Computed values

compound & system & theory & remark & result \\
\hline
bixbyite indium(III) oxide & F-F pair (F$_\text{i}$–F$_\text{i}$), charge -1, spin 1/2, about C1 symmetry, nucleus: In with 1 F at 2.16 Å and 6 O at 2.16 to 2.26 Å, 2.16 Å from the atom with the most spin & PBEsol on HSE06 geometries & the isotropic part lacks core polarization & Fermi contact hyperfine parameter a of ¹¹⁵In -79.4 MHz; axial component of the ¹¹⁵In hyperfine tensor, (A∥ − a$_{iso}$)/2 -1.24 MHz \\
5-layer stack of WSe2 in AbA CaC BcB CaC AcA stacking & stacking written from the bottom layer up, anion sites capitalized & r²SCAN+rVV10 & not checked against measurements & avg. ESP at layer 5 atoms minus avg. ESP at layer 4 atoms (bottom-up numbering) -8.0 mV; sheet density of electrons donated by layer 4 to layer 5 above 0.08 ×10¹² cm⁻² \\
amorphous Al$_{2}$O$_{3}$ on an amorphous InGaZnO$_{4}$ substrate & O vacancy (charge 0; 5.1 Å into the amorphous Al2O3 from the interface; nearest its centre are Al at 1.5 Å, Al at 2.0 Å and Al at 2.1 Å) in a stack & PBEsol on HSE06 geometries & atoms' shifts narrowly missed their lab check; one small model of the interface & initial-state O 1s BE with the defect minus that without it, for one atom 3.1 Å from the defect center 0.00 eV; initial-state O 1s BE with the defect minus that without it, for one atom 3.3 Å from the defect center 0.12 eV; initial-state Al 2p BE with the defect minus that without it, for one atom 3.4 Å from the defect center 0.14 eV; initial-state Al 2p BE with the defect minus that without it, for one atom 3.7 Å from the defect center 0.05 eV; initial-state Al 2p BE with the defect minus that without it, for one atom 3.8 Å from the defect center 0.01 eV \\
gaseous Ti(OMe)⁻ & triplet, anion of: methoxotitanium & PBE0-D3(BJ)//ωB97X-D3(BJ) & the singlet is spin-contaminated, so the true gap is probably about twice this & E$_{el}$(S = 0) − E$_{el}$(S = 1) 0.38 eV \\